rev-vdW-DF2 run on unmodified rhenium (0001), ordered monolayer of the thiol C18H38S (R-SH → RS* + ½ H2, R = octadecyl), molecular coverage 3.81 nm⁻², 1 per periodic cell (remark: this kind of calculation missed its lab check; such tilts were far too large) finished: inclination of the molecular tails to the surface normal = 47 °
r²SCAN+rVV10 run on pyridine adsorbed on amorphous Si3N4 with 4.3 F and 4.3 NH per nm², coverage 0.86 per nm², intact (remark: one small patch, and a learned potential made the glass; the surface is metastable, as it has a lower form) finished: shortest N_ads–Si_surf bond distance = 2.12 Å
RPBE//r²SCAN+rVV10 run on fluorinated h-La2O3(0001) with F, rearranged, at 5.0 adsorbed HF per nm², removal of one surface atom as LaF3(g), surface area of 1.20 nm² per cell (remark: not checked against measurements; a rebuilt layer, which a real surface needn't reach; an upper bound) finished: energy of removal at the most favourable site found, using surface ligands where any are needed = 2.38 eV
HSE06 ΔSCF on r²SCAN+rVV10 geometries run on hydroxylated (-111) face of monoclinic-phase HfO2 bearing 2.3 terminal and 2.3 bridging OH groups per square nanometer, surface O atom (bonded to Mo of the adsorbate; accepting an H bond from O; 0.9 Å above the adsorbate-free surface's top heavy atom) beside the adsorbed product of the step O-MoCl4* + H2O → O-MoCl3(OH)* + HCl (earlier: MoCl5 binds at O-H and loses Cl as HCl), surface coverage 0.76 nm⁻² (remark: its lab check passed, but had no case like this; the product may have lower forms) finished: O 1s core ionization energy (relative to the vacuum level of the surface with no adsorbate, calibrated using one experimental peak) = 536.54 eV, ΔE_B(O 1s) relative to the substrate line = 1.35 eV
detailed balance with unit sticking on optB88-vdW//rev-vdW-DF2 run on CH3C(CH2)CH3/RuAl(110) with mixed Al/Ru termination (remark: the same calculation in rev-vdW-DF2 missed its lab check on binding energies) finished: log10 of the rate constant for desorption in s⁻¹ at 200 °C = 5.0, log10 of the rate constant for desorption in s⁻¹ at 300 °C = 7.2, log10 of the rate constant for desorption in s⁻¹ at 400 °C = 8.7
TASK run on C vacancy near the interface of nitridated SiO2 with the polar faces of 4H-SiC, 5.8 Å into the 4H-SiC from interface 2, the C face, (000-1), of 4H-SiC against nitrided SiO2, at a site bonded to 4 Si (remark: one site in one model; the same calculation in HSE06 missed its lab check) finished: +2/+1 trap level above the valence band edge of 4H-SiC = 1.30 eV, +1/0 trap level above the valence band edge of 4H-SiC = 1.40 eV, 0/-2 trap level above the valence band edge of 4H-SiC = 2.45 eV
RPBE ΔSCF on r²SCAN+rVV10 geometries run on Ir(111) (clean surface), surface Ir atom (bonded to 9 Ir, and to I of the adsorbate; level with the adsorbate-free surface's top heavy atom; one of 5 alike) beside intact adsorbed TiI4, surface coverage 0.98 nm⁻² (remark: its lab check passed, but had no case like this; partly dissociated, with a bond stretched by over 18%; at best metastable, as a reacted form is lower) finished: E_B(Ir 4f7/2) (E_F = 0, calibrated to one experimental line) = 60.47 eV, ΔE_B(Ir 4f7/2) relative to the substrate line = -0.33 eV
r²SCAN+rVV10 run on P in Cmce, cleavage on the (001) plane, black-phosphorus-type structure, axes a < c < b, cut between atomic planes 0.76 Å apart finished: rigid decohesion energy at an opening of 1.05 Å = 0.949 J/m², rigid decohesion energy at an opening of 1.4 Å = 1.291 J/m², rigid decohesion energy at an opening of 1.9 Å = 1.636 J/m², rigid decohesion energy at an opening of 2.6 Å = 1.825 J/m², rigid decohesion energy at an opening of 3.6 Å = 1.914 J/m², decohesion energy for complete rigid separation = 2.005 J/m²